First-principles data

oxygen vacancy near the a-Al₂O₃/a-SiO₂ interface, 0.5 Å into the amorphous SiO2 from interface 1, total charge +2, reaction: H in the O vacancy + H on a nearby anion → the vacancy + H2
functional: HISS + transition-state theory with a kT/h prefactor
remark: one path at one site in one model; an end point may not be fully relaxed; not checked against measurements
log10 of the zero-point-corrected forward rate per second (at 125 °C): -4.8
log10 of the zero-point-corrected forward rate per second (at 400 °C): 2.7

the reaction PF2O* → PFO* + F* on Co(0001)
functional: RPBE//rev-vdW-DF2
remark: not checked against measurements
reaction energy (each species adsorbed separately): 0.38 eV

a-InGaZnO (In:Ga:Zn = 1:3:6), O atom (of those within 4 Å) whose 1s level changes most at an O vacancy holding two H (charge 0)
functional: r2SCAN
remark: such values missed their lab check; a learned potential made the glass; some sites include a lasting rearrangement of the glass
size of the quadrupole coupling C_Q of ¹⁷O (mean over 8 sites): 4.04 MHz
size of the quadrupole coupling C_Q of ¹⁷O (lowest of 8 sites): 2.48 MHz
size of the quadrupole coupling C_Q of ¹⁷O (highest of 8 sites): 5.93 MHz
scatter (1σ) of the size of the quadrupole coupling C_Q of ¹⁷O (over 8 sites): 1.25 MHz

elementary step SiCHCH₂* → CH₂CH* + Si* on the Al/Cu-terminated η2-CuAl(001) surface, with cell axes ordered b < c < a
functional: RPBE//rev-vdW-DF2
remark: not checked against measurements
reaction energy (each species adsorbed separately): -0.23 eV

cadmium telluride, vacant cadmium site neighboring an interstitial hydrogen atom, charge +1, Cs symmetry, local vibrational mode: the 3rd highest of 3 found about its light atoms, a bend or wag of H across its bond to Te
functional: HSE06 at r²SCAN's lattice
harmonic wavenumber (64-site cell, one k-point): 393 cm-1

N diffusion along the coincidence interface of Mo(110) with bcc Ta(110), matched at 9:8 surface cells, rotated by 19.5°, Ta strained by 1.1% and 1.1%
functional: RPBE
remark: the same calculation in r2SCAN missed its lab check; an idealized interface; an atom of the conductor has entered the other material
energy of the substitutional N above the most stable state of N there: 1.15 eV

bixbyite In2O3 in Ia-3, N on O's site, net spin 0 μB at charge +1 and 1 μB at charge 0
functional: HSE06
remark: one charge is never the lowest (negative U); a lower electronic state was found; one vibration describes it poorly; the host also self-traps holes; from an extrapolated curve; such barriers missed their lab check, and real ones can be far lower
Marcus capture barrier (hole capture at charge 0): 0.17 eV

amorphous InGaZnO4 with 6.9 OH per nm², band of the antisymmetric W-F stretch of F bonded to W (one mode per cell) at the reacting site after the step O-H* + WF6 → O-WF5* + HF, 1.2 nm² cell
functional: rev-vdW-DF2
remark: one small patch, and a learned potential made the glass; the product may have lower forms
mean length of the stretching bonds: 1.920 Å

antipolar orthorhombic (Pbca) Hf0.5Zr0.5O2 with Ti on 12.5% of the cation sites, clamped to the polar phase's (001) plane at 0% biaxial strain, in its own lowest orientation, one quasi-random Hf14Zr14Ti4O64 cell
functional: r2SCAN
remark: not checked against measurements
energy relative to the polar Pca21 film: 0.5 meV per formula unit

Hf at the Cu(111)/Ta₂N(0001) coincidence interface (trigonal Ta₂N, Ta-terminated), solute replacing the most open Cu atom, one per 0.72 nm², 13:9 surface-cell coincidence, 13.9° rotation, strain on Ta₂N -1.2% and -1.2%
functional: r2SCAN
remark: not checked against measurements; an idealized interface, with no sites tried inside the Ta2N
segregation energy from a substitutional site in bulk Cu (negative if bound): -0.22 eV

aqueous-phase reaction of HF, with H₃O⁺, on Ge(OH)₃-F that breaks its Ge-F bond, associative mechanism, 3 additional explicit waters, preformed etchant complex at 1 mol/L
functional: r²SCAN-D4/SMD//B3LYP-D4
remark: this method missed its lab check
Gibbs energy barrier at 25 °C (largest rise from the reactants or any minimum reached first, even off the path): 34.8 kJ/mol
log10 of the Eyring rate per bond in s⁻¹ (25 °C, 1 mol/L of preassociated etchant): 6.7

amorphous In-Ga-Zn oxide (In:Ga:Zn = 1:2:1), Ga atom (with a share of the trapped electrons; neighbours O at 1.89, 1.92 and 2.00 Å; nearest metal In at 2.75 Å; 1.61 Å from the defect) at an O vacancy with one H 2.3 Å away (charge -1; as H on metal; the missing O was bonded to 1 In, 2 Ga and 1 Zn; the metals nearest to the vacant site are Ga at 1.6 Å, In at 1.7 Å, Ga at 2.5 Å, Zn at 2.6 Å and In at 3.7 Å)
functional: r2SCAN
remark: not checked against measurements; a learned potential made the glass; metals trap two of the electrons, and in HSE06 such forms are almost never as stable as charge +1; without the cell's charged background, about 0.2 eV higher per unit of positive charge; with the core hole its sign may differ
initial-state Ga 1s binding-energy shift (relative to its element's mean in the defect-free film): -0.33 eV
initial-state Ga 1s binding-energy shift (relative to the same atom without the defect): -0.06 eV

α-cristobalite SiO2(101) with 4.9 single silanols per nm², reaction Ge-O-H* + LaCp3 → Ge-O-La(C5H5)2* + CpH (next cycle's ligand exchange; following O-H* + GeCl4 → O-GeCl3* + HCl and then O-GeCl3* + H2O → O-GeCl2(OH)* + HCl and then O-GeCl2(OH)* + H2O → O-GeCl(OH)2* + HCl and then O-GeCl(OH)2* + H2O → O-Ge(OH)3* + HCl; the grafted Ge is bonded to one O of the surface), 1.63 nm² cell
functional: r²SCAN+rVV10
H-C distance at the transition state (a bond that the reaction forms): 1.33 Å
La-O distance at the transition state (a bond that the reaction forms): 2.35 Å
O-H distance at the transition state (a bond that the reaction breaks): 1.32 Å
La-C distance at the transition state (a bond that the reaction breaks, shortest of 5): 2.98 Å
La-C distance at the transition state (a bond that the reaction breaks, longest of 5): 3.10 Å
lower bound on the transition state's imaginary frequency: 965 cm-1

fluorinated monoclinic ZrO2(-111), with 18.0 F per nm², reaction ZrCl3* + F* + SiCl4(g) → ZrCl4* + SiFCl3(g) at a top Zr atom (originally bonded to 6 F; already out on the surface, 6.4 Å from its lattice site), in a rebuilt form of the surface, 1.33 nm² cell
functional: r²SCAN+rVV10
remark: not checked against measurements; a state may be metastable; the surface has many rebuilt forms, and lower ones may exist; the surface is metastable, as it has a lower form
reaction energy of the ligand's uptake: -0.04 eV

amorphous In-Ga-Zn oxide (In:Ga:Zn = 2:1:3), O atom (bonded to 2 In and 1 Zn at 1.97 to 2.13 Å), defect-free, quenched sample 6
functional: LAK on r²SCAN geometries
remark: such values missed their lab check; a learned potential made the glass
quadrupole coupling C_Q of ¹⁷O: 5.30 MHz

CH₃NH₂ adsorbed on the ZrAl₃(110) surface, D0₂₃ structure, Al-terminated
functional: rev-vdW-DF2
shortest bond from adsorbate N to surface Al: 2.07 Å
C-H bond length within the adsorbate: 1.10 Å
C-N bond length within the adsorbate: 1.49 Å
N-H bond length within the adsorbate: 1.03 Å

a-InGaZnO (In:Ga:Zn = 1:1:4), Zn atom (neighbours O at 1.87, 1.88 and 1.96 Å; nearest metal Zn at 2.86 Å; 2.35 Å from the defect) at an O vacancy (charge +2; the missing O was bonded to 1 Ga and 2 Zn; nearest metals Zn at 2.1 Å, Zn at 2.3 Å, Ga at 2.9 Å, Zn at 3.1 Å and Zn at 3.2 Å)
functional: LAK ΔSCF on r²SCAN geometries
remark: not checked against measurements; a learned potential made the glass; without the cell's charged background, about 0.2 eV higher per unit of positive charge
core-level Zn 2p binding-energy shift (relative to its element's mean in the defect-free film): 0.64 eV

rearranged form of amorphous Al2O3 with F, after adsorbing 7.2 HF per nm², removal of one surface atom as H2O(g), 1.11 nm² cell
functional: RPBE//r²SCAN+rVV10
remark: not checked against measurements; a rebuilt layer, which a real surface needn't reach; an upper bound; one patch of a glass that a learned potential made
removal energy (at the easiest site found, with any ligands taken from the surface): 0.63 eV

the gas-phase protolysis HfI4 + HBr → HfBrI3 + HI
functional: transition-state theory with Eckart tunneling on r²SCAN-D4//ωB97X-D3(BJ)
remark: the same calculation in ωB97M-V missed its lab check on rates
log10 of the rate constant in cm³ molecule⁻¹ s⁻¹ (100 °C, high-pressure limit): -14.4
log10 of the rate constant in cm³ molecule⁻¹ s⁻¹ (200 °C, high-pressure limit): -13.9
log10 of the rate constant in cm³ molecule⁻¹ s⁻¹ (300 °C, high-pressure limit): -13.5
log10 of the rate constant in cm³ molecule⁻¹ s⁻¹ (400 °C, high-pressure limit): -13.3

reaction Si3H8* → SiH3SiH2* + SiH3* on Si-terminated PtSi(011) (axes b < a < c) precovered with 6.3 Cl per nm², A = 1.58 nm²
functional: harmonic transition-state theory on optB88-vdW//rev-vdW-DF2
remark: the same calculation in rev-vdW-DF2 missed its lab check on clean surfaces' barriers; the surface itself rearranges
log10 of the backward rate constant in s⁻¹ (300 °C, per site at unit coverages): -1.3

*CH₃C(O)₂CHC(CH₃)O → *CH₃C(O)₂CHC(CH₂)O + *H over Ir(100)
functional: RPBE//rev-vdW-DF2
activation barrier from the adsorbed reactant: 0.44 eV

wurtzite AlN in P63mc, Hf on Al's site, net spin 1 μB at charge 0 and 2 μB at charge -1
functional: r2SCAN
remark: the spin is unsure; this method missed its lab check
transition level above valence band (0/-1): 4.88 eV
transition level below conduction band (0/-1): 0.02 eV

amorphous In-Ga oxide (In:Ga = 1:1), In atom (bonded to 5 O; 2.51 Å from the defect) at interstitial H (charge +1; as a hydroxyl; nearest metals In at 2.5 Å, Ga at 2.5 Å, Ga at 2.7 Å, Ga at 3.1 Å and Ga at 3.1 Å)
functional: r2SCAN
remark: not checked against measurements; a learned potential made the glass; includes a lasting rearrangement of the glass; without the cell's charged background, about 0.2 eV higher per unit of positive charge; with the core hole its sign may differ
initial-state In 1s binding-energy shift (relative to its element's mean in the defect-free film): -0.04 eV
initial-state In 1s binding-energy shift (relative to the same atom without the defect): -0.27 eV

CO* decomposition to C* and O* over carbon-covered Rh(211) (5.6 C adatoms per nm²), A = 1.07 nm²
functional: RPBE//rev-vdW-DF2
remark: the layer has a lower arrangement that the search missed; the layer rearranges into a lower form than its reference
energy of the transition state relative to the gas-phase reactant: 1.25 eV
energy of the transition state less that on the clean surface, both relative to the gas: 0.94 eV